First-principles data

When an isolated sheet of BC17 is calculated with RPBE, the E_vac − EF is 5.28 eV. We ran PBEsol on the (100) surface of MnP-type NiSi [Pnma] (7.6 Å film) and found that its E_vac − EF is 4.86 eV. As measured, NiSi (Pnma) has a work function of 4.84 eV (approximate value). We ran PBE on a (110) slab of Ta2NbRu3 [P4/mmm] (4.3 Å slab) and found that its E_vac − EF is 3.99 eV. When the (101) surface of TaP4 [P4/mmm] (10.8 Å film) is calculated with AM05, the E_vac − EF is 4.57 eV. We ran LDA on the (001) surface of rock-salt ZrN [Fm-3m] (18.2 Å film) and found that its E_vac − EF is 2.75 eV. As measured, ZrN (Fm-3m) has a work function of 3.9 eV. When a (001) slab of Nb4N5 [I4/m] (4.3 Å slab) is calculated with PBE, the E_vac − EF is 3.25 eV. We ran r2SCAN+rVV10 on a slab model of the (100) surface of RuB2 (thickness ≈ 7 Å, Ir substituted for the outermost Ru) and found that its E_vac − EF is 5.33 eV. We ran PBE on a (100) slab of TiSi2-type TiGe2 (6.3 Å slab) and found that its E_vac − EF is 4.04 eV.